Computed values

* Sb2Te2O7 in C2/m, No. 12: r²SCAN with spin–orbit coupling hole-band spin splitting 0.00 meV, valence-band spin-splitting coefficient α 0.00 eV Å, conduction-band spin splitting 0.00 meV, conduction-band spin-splitting constant α 0.00 eV Å
* Sn6SbSe3S2 in C2/m, No. 12: r²SCAN+rVV10 optical dielectric constant (real part, 633 nm) 12, imaginary part of the relative permittivity at 633 nm 36
* Hf3Ga3Al in Cmcm, No. 63: r2SCAN ε_2 at 0.5 eV excluding the intraband (Drude) term 53, ε_2 at 0.75 eV excluding the intraband (Drude) term 27, ε_2 at 1 eV excluding the intraband (Drude) term 20, ε_2 at 1.25 eV excluding the intraband (Drude) term 20, ε_2 at 1.5 eV excluding the intraband (Drude) term 19, ε_2 at 2 eV excluding the intraband (Drude) term 19
* Pd4P in Pm: r2SCAN DOS at the Fermi level 0.35 per eV per atom
* La8CoRh3 in R-3m, No. 166: r2SCAN n(Rh 4d) per atom summed over filled states 8.3, Rh 4d-band center vs. E_F (occupied states) -2.82 eV
* RhAl5 in Pmma, No. 51: r2SCAN n(Rh 4d) per atom summed over filled states 8.6, Rh 4d-band center vs. E_F (occupied states) -3.69 eV, n(Al 3p) per atom summed over filled states 2.0, Al 3p-band center vs. E_F (occupied states) -4.09 eV
* Ca3MgIn4 in P4/mmm, No. 123: r2SCAN elastic constant C11 51.1 GPa, elastic constant C12 34.3 GPa, elastic constant C13 32.5 GPa, elastic constant C33 58.0 GPa, elastic constant C44 36.5 GPa, elastic constant C66 32.6 GPa
* Ca2La3Rh2 in C2/m, No. 12: r2SCAN EFG V_zz (Ca) 2.75 ×10²¹ V/m², (V_xx − V_yy)/V_zz at the Ca site 0.37, Ca NQCC (absolute value) 2.71 MHz, highest pure quadrupole resonance frequency of calcium 0.573 MHz, EFG V_zz (Rh) -4.19 ×10²¹ V/m², (V_xx − V_yy)/V_zz at the Rh site 0.21
* NaZn2GaSe4 in I-42m: r²SCAN+rVV10 minimum gallium–selenium bond distance d_min 2.40 Å, minimum zinc–selenium bond distance d_min 2.48 Å, minimum sodium–selenium bond distance d_min 2.72 Å
* Mg17In12 in I-43m: r2SCAN absorption cross section per unit volume of a small sphere in water from 400 to 700 nm 5.4 μm²/μm³, absorption cross section per unit volume of a small sphere in water from 700 to 1350 nm 1.7 μm²/μm³
* Nb6Mn5Fe in Immm, No. 71: r2SCAN EFG V_zz (Fe) 1.74 ×10²¹ V/m², (V_xx − V_yy)/V_zz at the Fe site 0.05
* MnFe2I8 in C2/m, No. 12: r²SCAN+U+rVV10 shifted to the HSE06 gap n(0) 2.28, optical dielectric constant 5.21, refractive index at 589 nm 2.85, long-wavelength refractive-index anisotropy 0.177, birefringence at a wavelength of 589 nm 0.469, energy at which direct absorption first reaches 1 per micrometre 2.09 eV
* B2 LaMg: r2SCAN ε_2 at 0.5 eV excluding the intraband (Drude) term 29, ε_2 at 0.75 eV excluding the intraband (Drude) term 28, ε_2 at 1 eV excluding the intraband (Drude) term 34, ε_2 at 1.25 eV excluding the intraband (Drude) term 36, ε_2 at 1.5 eV excluding the intraband (Drude) term 29, ε_2 at 2 eV excluding the intraband (Drude) term 16
* IrPd3In4 in P4/mmm, No. 123: r2SCAN optical dielectric constant (real part, 633 nm) -2.5, imaginary part of the relative permittivity at 633 nm 9.7
* Zr2CoH5 in P4/ncc, No. 130: r2SCAN elastic constant C11 239 GPa, elastic constant C12 87.8 GPa, elastic constant C13 101 GPa, elastic constant C33 239 GPa, elastic constant C44 88.4 GPa, elastic constant C66 66.9 GPa
* Na2CuMgBr5 in Cmc2_1, No. 36: r²SCAN+rVV10 formation energy per atom -1.4 eV atom⁻¹
* Cs2RbIF6 in P-1, No. 2: r2SCAN cell volume per atom 23 Å³/atom
* RbAg2PS4 in I-42m, No. 121: r²SCAN with spin–orbit coupling r²SCAN bandgap including SOC 1.59 eV
* La2NiO4 in I4/mmm: r²SCAN+U shifted to the HSE06 gap energy at which direct absorption first reaches 1 per micrometre 4.26 eV, calculated excess of the optical onset over the energy gap 1.64 eV, energy at which direct absorption first reaches 10 per micrometre 4.97 eV, 589 nm absorption coefficient due to k-conserving transitions 0.00 per μm, maximum theoretical PV efficiency for a 0.5-micrometer-thick absorber (direct absorption only) 0.0 %
* LaBeTiN3 in P2_1/m, No. 11: r2SCAN n(N 2p) per atom summed over filled states 4.1, N 2p-band center vs. VBM (occupied states) -2.59 eV
* K2Y2PaSe6 in C2/m, No. 12: r²SCAN+rVV10 electron effective mass m* 1.90 m0
* ZrRuIrAl in F-43m, No. 216: r2SCAN average Bader charge of Zr 1.72 e, average Bader charge of Ru -1.28 e, average Bader charge of Ir -2.29 e, average Bader charge of Al 1.85 e
* Ag3Ga in Imm2: r2SCAN CIELAB lightness L* 90, CIELAB red-green coordinate a* 0.00, CIELAB b* -2, metric chroma C*_ab 2
* NH4Zn(NH3)PO4 in P2_1/c, No. 14: r²SCAN+rVV10 elastic constant C11 60.3 GPa, elastic constant C12 23.1 GPa, elastic constant C13 31.7 GPa, elastic constant C22 63.9 GPa, elastic constant C23 16.7 GPa, elastic constant C33 56.5 GPa
* SrCdBiH in P4/nmm, No. 129: r²SCAN shifted to the HSE06 gap with spin–orbit coupling n(0) 3.59, optical dielectric constant 12.9, refractive index at 589 nm 4.18, long-wavelength refractive-index anisotropy 0.039, birefringence at a wavelength of 589 nm 0.148, energy at which direct absorption first reaches 1 per micrometre 0.94 eV
* Sr3Sc2Ge3O12 garnet: r2SCAN Sc NQCC (absolute value) 13.0 MHz, highest pure quadrupole resonance frequency of scandium 2.78 MHz, EFG V_zz (Ge) -3.57 ×10²¹ V/m², (V_xx − V_yy)/V_zz at the Ge site 0.00, Ge NQCC (absolute value) 16.9 MHz, highest pure quadrupole resonance frequency of germanium 2.82 MHz
* Zn3(AsO4)2 in P2_1/c, No. 14: r2SCAN n(O 2p) per atom summed over filled states 5.1, O 2p-band center vs. VBM (occupied states) -2.78 eV
* WCr2Rh9 in R3m, No. 160: r2SCAN ρλ along the worst axis 14.7 ×10⁻¹⁶ Ω m², charge-current spin polarization P_j -9 %
* LiEuAsS3 in P2_1/c, No. 14: r2SCAN d ln μ/d ln V of the magnetic moment μ 0.03, inverse volume compressibility 36.3 GPa
* Na2TlOsBr8 in P2/m, No. 10: r²SCAN+rVV10 minimum osmium–bromine bond distance d_min 2.50 Å, minimum thallium–bromine bond distance d_min 2.80 Å, minimum sodium–bromine bond distance d_min 2.88 Å
* AgZnGa in I4mm, No. 107: r2SCAN ε_2 at 3 eV excluding the intraband (Drude) term 15, ε_2 at 5 eV excluding the intraband (Drude) term 2.5
* BaAcAlTe4 in P21/m: r²SCAN+rVV10 n(Te 5s) per atom summed over filled states 1.7, Te 5s-band center vs. VBM (occupied states) -10.68 eV, n(Te 5p) per atom summed over filled states 4.7, Te 5p-band center vs. VBM (occupied states) -2.14 eV